DFT results

intermetallic Fe2CoAl (space group Pmmm), Zn replacing Al, 1 out of 8
functional: r²SCAN
remark: doubtful: it includes the strain energy of another functional's geometry
substitution energy E_sub: 1.05 eV

BaGe7P12 (space group R-3), Pb replacing P (site 1 of 2), 1 out of 24
functional: MS0
remark: doubtful: it includes the strain energy of another functional's geometry
substitution energy E_sub: 1.63 eV

intermetallic Ti3Co2Au3 (space group P-62m), Cd replacing Au, 1 out of 9
functional: r2SCAN+rVV10
substitution energy E_sub: 0.60 eV

zirconium cobalt silicide ZrCo3Si2 (space group P6/mmm), Ga replacing Si, 1 out of 12
functional: PBEsol
substitution energy E_sub: 1.20 eV

niobium oxide NbO (space group Pm-3m), Sc replacing Nb, 1 out of 12
functional: r2SCAN+rVV10
substitution energy E_sub: -1.64 eV

intermetallic FeCo2Ga (space group Fm-3m), Sb replacing Fe, 1 out of 8
functional: r²SCAN
remark: doubtful: it includes the strain energy of another functional's geometry
substitution energy E_sub: 1.66 eV

beta-Ga2Se3, Nb replacing Ga (site 2 of 2), 1 out of 12
functional: SevenNet-0 (machine-learned potential)
substitution energy E_sub: 0.29 eV

beta-Li3PO4 (space group Pmn21), N replacing O (site 3 of 3), 1 out of 16
functional: HSE06
substitution energy E_sub: 5.60 eV